compound & space group & functional & result \\
\hline
Ag1 B1 Se2 & Pna2$_1$ & r²SCAN+rVV10 & calculated density 6.02 g/cc; E$_{coh}$ 3.83 eV atom⁻¹ \\
Hg2 Te1 & P3m1 & r²SCAN+rVV10 & cell volume per atom 31.9 Å3/atom \\
Ir1 O4 Sn1 & P2/m & r²SCAN+rVV10 & E$_{form}$ -1.44 eV atom⁻¹ \\
Fe6 Li10 O32 P8 V1 & P1 & r²SCAN+U & calculated density 3.42 g/cc; E$_{hull}$ (compound itself excluded from the hull) 22 meV atom⁻¹ \\